Simulation summary

Ti₅Fe₃C [#123] by the RPA on formation and cohesion (on r2SCAN's orbitals) → RPA cohesive energy 5.18 eV atom⁻¹
Rh(NO₂)₃ [#173] by the RPA on formation and cohesion (on r2SCAN's orbitals) → RPA cohesive energy 3.68 eV atom⁻¹, formation energy in the random phase approximation -0.21 eV atom⁻¹
Pd₇Ge [#225] by the RPA on formation and cohesion (on r2SCAN's orbitals) → RPA cohesive energy 3.82 eV atom⁻¹, formation energy in the random phase approximation -0.21 eV atom⁻¹
Rh₇IrAl₈ [#160] by the RPA on formation and cohesion (on r2SCAN's orbitals) → RPA cohesive energy 5.37 eV atom⁻¹, formation energy in the random phase approximation -0.83 eV atom⁻¹
TiMoP₂ [#44] by the RPA on formation and cohesion (on r2SCAN's orbitals) → RPA cohesive energy 5.34 eV atom⁻¹
CaTi4O9 [P4/n] by the RPA on formation and cohesion (on r2SCAN's orbitals) → RPA cohesive energy 6.17 eV atom⁻¹
Al2WO6 [P42/mnm] by the RPA on formation and cohesion (on r2SCAN's orbitals) → RPA cohesive energy 6.12 eV atom⁻¹, formation energy in the random phase approximation -2.83 eV atom⁻¹